DFT results

sodium copper sulfide NaCuS₄ [P2/m]; r2SCAN; width of the clear window above the lowest plasmon 0.27 eV; width of the hyperbolic range of photon energy 0.50 eV; chroma C* 18; lightness L* 57; redness a* 12; yellowness b* 14
potassium dichloroargentate [P4/mmm], temperature: 300, carriers: holes, doping: 19; r2SCAN's bands with HSE06's correction to the gap (with spin-orbit coupling); calculated band gap with spin-orbit coupling 1.53 eV